optB86b-vdW gives C11H7N (P21) (pressure: 6 GPa) a calculated electronic band gap of 2.2 eV.
HSE06+D3 gives C6H10N2O4 (Ibam) a calculated electronic band gap of 2.4 eV.
vdW-DF-cx predicts that Hf3NbCN3 (Amm2) (-0.5% biaxial strain in the (001) plane) has a calculated electronic band gap of 0.0 eV.
r²SCAN+rVV10+SOC predicts that Zn4AuBa5 (P4/mmm) has a calculated electronic band gap of 0.0 eV.
HSE06 predicts that TaBi2SbO8 (P2/c) has a calculated electronic band gap of 3.7 eV.
HSE06 predicts that Pb2CdSnTe4 (F222) has a calculated electronic band gap of 0.0 eV.
HSE06 gives AlTaK2O6 (Fm-3m) (-3% axial strain in the [001] direction) a calculated electronic band gap of 0.0 eV.
SCAN predicts that In2Ca (R-3m) has a calculated electronic band gap of 0.0 eV.
HSE06 gives ReMnB8 (P2/m) (using the MnFeB8 cell parameters) a calculated electronic band gap of 0.0 eV.
HSE06 predicts that Y6AsP4Bi (C2/m) (+0.8% axial strain in the [001] direction) has a calculated electronic band gap of 0.0 eV.
In experiments on unstrained GeS2 (amorphous), the optical gap is 3.2 eV (298 K, approximate). GW (G₀W₀@r²SCAN) predicts that germanium disulfide (P21/c) (using the SiS2 cell parameters) has a calculated electronic band gap of 3.8 eV.
HSE06 gives MgHg5Se5Te (Pmm2) a calculated electronic band gap of 0.3 eV.
HSEsol predicts that Ga7Ti (Fm-3m) (biaxially strained by -1% in the (001) plane) has a calculated electronic band gap of 0.0 eV.
HSE06 predicts that In2Pb2S3Po2 (P-3m1) (biaxially strained by +2.4% in the (0001) plane) has a calculated electronic band gap of 0.4 eV.
HSE06+D3(BJ) gives VTi3S3Se5 (P3m1) a calculated electronic band gap of 0.0 eV.
HSE06 predicts that VRuGa (P63/mmc) (on the lattice of VNiGa) has a calculated electronic band gap of 0.0 eV.
LDA predicts that O3-type sodium cobalt oxide (+1% axial strain in the [1-100] direction) has a calculated electronic band gap of 0.7 eV.
PBEsol gives Bi2SbS4 (Imma) (-1% uniaxial strain along [100]) a calculated electronic band gap of 0.0 eV.
HSE06+D3(BJ) predicts that C4Br2F6Te (C2/c) (using the C4Cl2F6Te cell parameters) has a calculated electronic band gap of 3.6 eV.
HSE06+D3(BJ) predicts that Pb4H6Cl10Si4 (P-1) (-3.6% axial strain in the [100] direction) has a calculated electronic band gap of 3.0 eV.
HSE06 predicts that BeZn3Se2Te2 (Pmm2) has a calculated electronic band gap of 2.4 eV.
TPSSh gives Pb3MgS4 (C2/m) a calculated electronic band gap of 1.2 eV.
vdW-DF predicts that ordered Ba0.5Sr0.5PdRh2In4 (P2/m) has a calculated electronic band gap of 0.0 eV.
HSE12 predicts that BeHg2ZnTe4 (P-4m2) has a calculated electronic band gap of 1.5 eV.